First-principles data

* polar orthorhombic (space group No. 29, Pca2_1) ZrO2 containing Nb on 12.5% of cation sites and compensating cation-site vacancies on 3.12% of cation sites, stress-free, single Zr27Nb4O64 special quasirandom structure, collective polarization reversal through the Pbcm intermediate with oxygen crossing the cation planes: r2SCAN+rVV10 mean anion displacement relative to the cations 0.690 Å, path-averaged Z* per anion -2.03 e